Calculated properties

Calculations on ZrTiPd (I4mm) with HSE06 hybrid DFT (remark: doubtful: it includes the strain energy of another functional's geometry) yield an energy of formation of -0.51 eV per atom.
With HSE06 hybrid DFT, we obtain for Sc₄Zn₃CuSn₄ (Imm2, No. 44) an energy of formation of -0.50 eV per atom.
Calculations on TaRe₂MoP₄ (P3m1, No. 156) with optB86b-vdW yield an energy of formation of -0.45 eV per atom.
Calculations on CsRb2InBrCl3 (Pm) with DFT-LDA yield an energy of formation of -2.02 eV per atom.